{"formula": "the aqueous cleavage of the Si-O bond of Si(OSiH3)2(OH)-OH (a cluster model of SiO2) by HF with H3O⁺", "case": "3 further explicit waters, etchant at 1 mol/L, its parts already together, an alternative to the lowest path found, associative path", "xc": "r²SCAN-D4/SMD//B3LYP-D4", "remark": "this method missed its lab check", "Gibbs free energy barrier at 25 °C (largest rise from the reactants or any preceding minimum) [kJ/mol]": 65.5}